DFT results

compound & system & functional & remark & result \\
\hline
SiO$_{2}$(101) (α-cristobalite, single SiOH: 4.9 nm⁻²) & N atom (in C8H22HfN3; bonded to 2 H and Hf; accepting an H bond from O) of the adsorbed product of the step O-Hf(NEt2)3* + NH3 → O-Hf(NH2)(NEt2)2* + HNEt2 (earlier: Hf(NEt2)4 binds at O-H and loses NEt2 as HNEt2), coverage 0.61 × 10¹⁴ cm⁻² & r²SCAN on r²SCAN+rVV10 geometries & the product may have lower forms & ground-state q$_{Bader}$(N) -1.41 e; Bader charge on core-ionised N, counting the hole's positive charge -1.27 e; ΔN$_{Bader}$ of the adsorbate (core-hole state minus ground state, overestimates charge transfer) 0.15 \\
amorphous Si$_{3}$N$_{4}$ surface with 4.3 NH$_{2}$ and 4.3 NH groups per nm² & N atom (bonded to H and 2 C, and to Si of the surface; donating an H bond to N) of intact adsorbed HNMe2, coverage 0.86 × 10¹⁴ cm⁻² & r²SCAN on r²SCAN+rVV10 geometries & one small patch, and a learned potential made the glass; the surface is metastable, as it has a lower form & ground-state q$_{Bader}$(N) -1.26 e; Bader charge on core-ionised N, counting the hole's positive charge -1.28 e; ΔN$_{Bader}$ of the adsorbate (core-hole state minus ground state, overestimates charge transfer) 0.19 \\
AlN(10$\bar{1}$0) slab with each top Al terminated by a single NH$_{2}$ and each top N by a single H & surface N atom (bonded to 3 Al, and to Al of the adsorbate; 1.7 Å below the adsorbate-free surface's top heavy atom) beside the adsorbed product of the step N-H* + AlCl3 → N-AlCl2* + HCl, coverage 1.08 × 10¹⁴ cm⁻² & r²SCAN on r²SCAN+rVV10 geometries & the product may have lower forms & ground-state q$_{Bader}$(N) -2.40 e; Bader charge on core-ionised N, counting the hole's positive charge -1.78 e \\